We ran WC on LaYAl2O6 in P-3m1 (remark: doubtful: it includes the strain energy of another functional's geometry) and found that its formation energy from the elements is -3.27 eV per atom.